First-principles data

Calculations on beta1-Ni<sub>3</sub>Si (single-crystalline, (001) top surface, I ∥ [100], specularity parameter p = 0 at all surfaces) with r2SCAN + a Boltzmann size-effect model (remark: not checked against measurements; its bulk resistivity comes from a calculation that missed its lab check) yield a resistivity at 295 K for a film thickness of 5 nm of 52.0 uOhm cm, a resistivity at 295 K for a film thickness of 10 nm of 44.4 uOhm cm and a resistivity at 295 K for a film thickness of 20 nm of 40.0 uOhm cm.
Calculations on a full inhibitor layer of 1,2-ethanedithiol (bound by ethanedithiol → C2H5S2* + ½ H2) on bare (111) face of copper (grafting density 6.1 molecules/nm², 1.48 nm² simulation cell) with optB88-vdW//r2SCAN+rVV10 (remark: r2SCAN+rVV10 missed its lab check on layers' densities and losses) yield an average reaction energy per molecule of -1.36 eV and a reaction energy for returning the most weakly bound molecule to the layer of -1.63 eV.
Calculations on a-In-Zn-O (In:Zn = 1:2) containing an H_i defect (Zn-bound H in charge state 0, bond length 2.16 Å, min. H···O separation 2.24 Å) with r²SCAN (remark: a learned potential made the glass) yield a Bader charge of H of -0.08 e.
With rev-vdW-DF2, we obtain for AlH2F adsorbed on Mo(110) (remark: this method missed its lab check; some starts fell apart, so it may be short-lived) an energy of adsorption (negative = exothermic) of -3.00 eV and a ΔE<sub>f</sub> (vs. Al(s), HF(g), H<sub>2</sub>(g)) of -3.44 eV.
With r2SCAN+rVV10, we obtain for a ferroelectric Pca2_1 Hf<sub>0.5</sub>Zr<sub>0.5</sub>O<sub>2</sub>(001) film sandwiched between W(110) electrodes under short-circuit conditions (8 cation planes thick, ordered alloy, bcc W strained to fit the film, abrupt single-domain model, polarization counted from cubic fluorite, with Nb in place of all the outermost cations and 1/2 O added for each outermost cation at its top interface, polarized away from the top interface) (remark: not checked against measurements) a zero-field surface-normal polarization of the local structure at mid-thickness (cubic fluorite taken as P = 0) of 57.8 μC cm⁻², a displacement field D in the middle of the film of 58.4 μC cm⁻², an out-of-plane lattice strain in the center of the film relative to bulk under the same in-plane strain of -0.2 % and a bulk value of the average out-of-plane cation–anion polar shift of 0.29 Å.
Calculations on the elementary step COOH* + * → CO<sub>2</sub>* + H* on Ni(111) with RPBE//rev-vdW-DF2 yield an E<sub>a</sub> from the adsorbed reactant of 1.01 eV.
Calculations on an H atom (neighbours In at 1.86 Å (which has 3 O), In at 1.98 Å (5 O); nearest O at 2.50 and 2.59 Å) at an O vacancy holding one H (charge -1; as H on metal; the missing O was bonded to 2 In, 1 Ga and 1 Zn; nearest metals In at 2.0 Å, In at 2.2 Å, Ga at 2.2 Å, Zn at 2.3 Å and Ga at 3.5 Å) in amorphous indium gallium zinc oxide with an atomic ratio of In:Ga:Zn = 1:3:2 with LAK on r2SCAN geometries (remark: such values missed their lab check, which had only other elements; a learned potential made the glass; metals trap two of the electrons, and in HSE06 such forms are almost never as stable as charge +1) yield a C_Q (e²qQ/h) of ²H of 0.061 MHz and a η<sub>Q</sub> of 0.32.
Calculations on acac(ads) + H<sub>2</sub>O(ads) → Hacac(ads) + OH(ads) on Rh(111) (Hacac: acetylacetone (enol), acac: acetylacetonate) with harmonic transition-state theory on optB88-vdW//rev-vdW-DF2 (remark: the same calculation in rev-vdW-DF2 missed its lab check on barriers; the saddle is mainly another motion than the bond's breaking) yield a 200 °C forward rate constant per site at unit coverages, log10(k/s⁻¹) of 8.1, a 300 °C forward rate constant per site at unit coverages, log10(k/s⁻¹) of 8.5, a 400 °C forward rate constant per site at unit coverages, log10(k/s⁻¹) of 8.8 and a common logarithm of the rate constant of the back reaction in s⁻¹ per site, at 300 °C and unit coverages of 11.2.
With HSE06, we obtain for a Si dangling bond (backed by two Si and one Ge) near the interface of HfO2/SiO2 on Si0.75Ge0.25(001) strained to Si (0.4 Å into the Si0.75Ge0.25 from interface 1, the upper (001) face of Si0.75Ge0.25 against SiO2, total charge 0, reaction: Si• + H2 → Si-H + H) (remark: one path at one site in one model; the released atom ends up bonded, not free; this method missed its lab check) an E<sub>TS</sub> − E<sub>IS</sub> of 1.36 eV.
Calculations on copper at the titanium position in anatase TiO<sub>2</sub> (charge 0, spin 3/2, about C2v symmetry, nucleus: O with 1 Cu at 2.02 Å and 2 Ti at 2.10 Å, 2.02 Å from the atom with the most spin) with HSE06 (remark: a lower, rearranged state exists) yield an isotropic ¹⁷O hyperfine constant A<sub>iso</sub> of -29.2 MHz, an electron–nuclear dipolar coupling constant T for ¹⁷O (A∥ = A<sub>iso</sub> + 2T) of -39.9 MHz, a ¹⁷O nuclear quadrupole coupling e²Qq/h of -13.3 MHz, a quadrupolar asymmetry parameter η<sub>Q</sub> of 0.11, an integrated spin magnetization in the atom's Voronoi volume of 1.006 electrons and an atomic s spin population ρ<sub>s</sub> (PAW sphere) of 0.018 electrons.
Calculations on methoxo(methyl)bis(methylcyclopentadienyl)hafnium adsorbed on a full inhibitor layer of bis(dimethylamino)dimethylsilane (bound by SiMe2(NMe2)2 → SiC4H12N* + C2H6N*; 1.3 per nm²) on bare W(110) (1.48 nm² cell) with transition-state theory on r2SCAN+rVV10 (remark: not checked against measurements; with estimated vibrations) yield an E<sub>a</sub>(molecular desorption, 250 °C) in the Arrhenius rate law of 0.68 eV, a log10 of the prefactor of molecular desorption in s⁻¹ at 250 °C of 18.8, a log10 of the rate coefficient for molecular desorption in s⁻¹ at 150 °C of 10.6 and a log10 of the rate coefficient for molecular desorption in s⁻¹ at 250 °C of 12.2.
Calculations on an intermediate complex in the ligand exchange HfF<sub>4</sub> + TiCl<sub>4</sub> → HfClF<sub>3</sub> + TiCl<sub>3</sub>F in the gas phase (singlet state, after bond formation but before bond cleavage) with ωB97X-D3(BJ) yield an entropy minus the summed entropies of the isolated reactants, all at 1 bar and 298 K of -142.3 J/(mol K) and a Hirshfeld group charge Q of the atoms originating from the first reactant of -0.07 e.